| Crystal | Space group | Case | Theory | Remark | Result |
|---|---|---|---|---|---|
| HfNbO4 | P-421m | N_O defect (next to 2 Hf and 1 Nb), 1 out of 16 | DFT-r2SCAN | - | energy of substitution 2.41 eV |
| CsGaH4 | Pnma | - | HISS+SOC | - | calculated band gap 6.61 eV |
| As2Sc3Te | P63/mmc | - | DFT-HSE06 | - | density of states N(E) averaged over approximately EF ± 0.4 eV 0.244 states/eV per atom |
| BaCa2Br6 | P-31m | (11-20) surface, 11.0 Å film | vdW-DF2 | - | CBM depth below vacuum 3.31 eV |
| Al4GaN5 | I-4 | - | rev-vdW-DF2 | doubtful | average electron effective mass 0.38 m₀ |
| β-gallium(II) sulfide | P63/mmc | Re_Ga defect, 1 out of 16 | DFT (LDA) | doubtful: it includes the strain energy of another functional's geometry | energy of substitution 3.84 eV |
| InPt5 | Cmmm | (010) surface, 17.9 Å thin film | DFT-r2SCAN | - | work function φ 5.54 eV |
| MgSeTe3Zn3 | R3m | I_Se defect, 1 out of 4 | DFT-r2SCAN | - | lattice parameter along the a axis 4.352 Å; lattice constant c 42.29 Å; average distance from the dopant site to its 4 nearest neighbors 2.950 Å; ΔV_atom/V_atom 2.991 % |